First-principles data

bare CoSi2(111), ending in a Si-Co-Si trilayer, ordered monolayer of the carboxylic acid C7H6O2 (R-COOH → RCOO* + ½ H2, R = phenyl), grafting density 3.28 molecules/nm², 2 per simulation cell | optB88-vdW on rev-vdW-DF2 geometries (remark: not checked against measurements; noisy by about 0.05 eV) | WF of the uncoated surface 5.31 eV
bare θ-TaN(0001), ending in Ta, ordered monolayer of the thiol C4H10S (R-SH → RS* + ½ H2, R = butyl), 3.84 molecules per nm², 2 per cell | rev-vdW-DF2 (remark: not checked against measurements) | WF of the uncoated surface 5.26 eV
bare Al(111) substrate, ordered monolayer of the thiol C6H5F9S (R-SH → RS* + ½ H2, R = 1H,1H,2H,2H-perfluorohexyl), grafting density 3.63 molecules/nm², 1 per simulation cell | optB88-vdW on rev-vdW-DF2 geometries (remark: not checked against measurements; noisy by about 0.05 eV) | WF of the uncoated surface 4.22 eV
bare Ti(0001) substrate, ordered monolayer of the phosphonic acid C4H11O3P (R-PO(OH)2 → RPO3H* + ½ H2, R = butyl), grafting density 4.49 molecules/nm², 1 per simulation cell | rev-vdW-DF2 (remark: not checked against measurements; r2SCAN+rVV10's magnetism here may be an artefact) | WF of the uncoated surface 4.59 eV
bare WC(0001), ending in W, ordered monolayer of the carboxylic acid C7H6O2 (R-COOH → RCOO* + ½ H2, R = phenyl), grafting density 3.9 molecules/nm², 2 per simulation cell | rev-vdW-DF2 (remark: not checked against measurements) | WF of the uncoated surface 5.12 eV
bare Ir(111) substrate, ordered monolayer of the alkyne C20H38 (R-C≡CH → RCC* + ½ H2, R = octadecyl), grafting density 4.49 molecules/nm², 2 per simulation cell | BEEF-vdW on rev-vdW-DF2 geometries (remark: not checked against measurements) | WF of the uncoated surface 5.72 eV
bare Ru(0001) substrate, ordered monolayer of C6H6O (R-OH → RO* + ½ H2, R = phenyl), grafting density 3.97 molecules/nm², 2 per simulation cell | r2SCAN+rVV10 on rev-vdW-DF2 geometries (remark: not checked against measurements) | WF of the uncoated surface 5.18 eV
bare Ag(111) substrate, ordered monolayer of the phosphonic acid C2H7O3P (R-PO(OH)2 → RPO3H* + ½ H2, R = ethyl), grafting density 3.97 molecules/nm², 2 per simulation cell | optB88-vdW on rev-vdW-DF2 geometries (remark: not checked against measurements; noisy by about 0.05 eV) | WF of the uncoated surface 4.81 eV
pristine RuAl(110), ordered monolayer of the alkyne C10H18 (R-C≡CH → RCC* + ½ H2, R = octyl), grafting density 3.99 molecules/nm², 1 per simulation cell | optB88-vdW on rev-vdW-DF2 geometries (remark: not checked against measurements; r2SCAN+rVV10's magnetism here may be an artefact; noisy by about 0.05 eV) | WF of the uncoated surface 4.92 eV
bare Rh(111), ordered monolayer of the alcohol C12H26O (R-OH → RO* + ½ H2, R = dodecyl), 4.02 molecules per nm², 1 per cell | optB88-vdW on rev-vdW-DF2 geometries (remark: not checked against measurements; noisy by about 0.05 eV) | WF of the uncoated surface 5.46 eV
uncovered β-Mo2N (001) surface, ordered monolayer of the amine C8H19N (R-NH2 → RNH2*, R = octyl), grafting density 3.69 molecules/nm², 2 per simulation cell | optB88-vdW on rev-vdW-DF2 geometries (remark: not checked against measurements; r2SCAN+rVV10's magnetism here may be an artefact; noisy by about 0.05 eV) | WF of the uncoated surface 4.15 eV
bare Ni(111), ordered monolayer of the carboxylic acid C13H23F3O2 (R-COOH → RCOO* + ½ H2, R = 12,12,12-trifluorododecyl), 3.85 molecules per nm², 1 per cell | optB88-vdW on rev-vdW-DF2 geometries (remark: not checked against measurements; noisy by about 0.05 eV) | WF of the uncoated surface 5.39 eV
bare tetragonal W2N(001), of the β-Mo2N type, ordered monolayer of the thiol C8H18S (R-SH → RS* + ½ H2, R = octyl), grafting density 3.64 molecules/nm², 2 per simulation cell | optB88-vdW on rev-vdW-DF2 geometries (remark: not checked against measurements; noisy by about 0.05 eV) | WF of the uncoated surface 4.23 eV
bare Ta(110) substrate, ordered monolayer of the carboxylic acid C7HF5O2 (R-COOH → RCOO* + ½ H2, R = pentafluorophenyl), grafting density 3.26 molecules/nm², 2 per simulation cell | optB88-vdW on rev-vdW-DF2 geometries (remark: not checked against measurements; noisy by about 0.05 eV) | WF of the uncoated surface 4.98 eV
bare W(110) substrate, ordered monolayer of the thiol C6HF5S (R-SH → RS* + ½ H2, R = pentafluorophenyl), grafting density 2.83 molecules/nm², 1 per simulation cell | r2SCAN+rVV10 on rev-vdW-DF2 geometries (remark: not checked against measurements) | WF of the uncoated surface 5.02 eV
bare Pt(111) substrate, ordered monolayer of the thiol C12H23F3S (R-SH → RS* + ½ H2, R = 12,12,12-trifluorododecyl), grafting density 5 molecules/nm², 1 per simulation cell | optB88-vdW on rev-vdW-DF2 geometries (remark: not checked against measurements; noisy by about 0.05 eV) | WF of the uncoated surface 5.99 eV
pristine TiN(100), ordered monolayer of the sulfonic acid C8H18O3S (R-SO3H → RSO3* + ½ H2, R = octyl), grafting density 4.48 molecules/nm², 2 per simulation cell | optB88-vdW on rev-vdW-DF2 geometries (remark: not checked against measurements; noisy by about 0.05 eV) | WF of the uncoated surface 3.18 eV
bare Nb(110) substrate, ordered monolayer of the thiol C10H5F17S (R-SH → RS* + ½ H2, R = 1H,1H,2H,2H-perfluorodecyl), grafting density 2.61 molecules/nm², 1 per simulation cell | optB88-vdW on rev-vdW-DF2 geometries (remark: not checked against measurements; noisy by about 0.05 eV) | WF of the uncoated surface 4.71 eV
bare Cu(110) substrate, ordered monolayer of the phosphonic acid C6H7O3P (R-PO(OH)2 → RPO3H* + ½ H2, R = phenyl), grafting density 4.46 molecules/nm², 2 per simulation cell | rev-vdW-DF2 (remark: not checked against measurements) | WF of the uncoated surface 4.73 eV
bare Au(111) substrate, ordered monolayer of the thiol C11H22S (R-SH → RS* + ½ H2, R = undec-10-enyl), grafting density 4.58 molecules/nm², 1 per simulation cell | r2SCAN+rVV10 on rev-vdW-DF2 geometries (remark: not checked against measurements; without the herringbone reconstruction) | WF of the uncoated surface 5.25 eV
bare Re(0001) substrate, ordered monolayer of the amine C6H7N (R-NH2 → RNH2*, R = phenyl), grafting density 3.81 molecules/nm², 2 per simulation cell | r2SCAN+rVV10 on rev-vdW-DF2 geometries (remark: not checked against measurements) | WF of the uncoated surface 5.18 eV
bare RuO2(110), ordered monolayer of the carboxylic acid C7H6O2 (R-COOH → RCOO* + H*, R = phenyl, H* on a surface anion), 3.4 molecules per nm², 2 per cell | rev-vdW-DF2 (remark: not checked against measurements; r2SCAN+rVV10's magnetism here may be an artefact) | WF of the uncoated surface 5.68 eV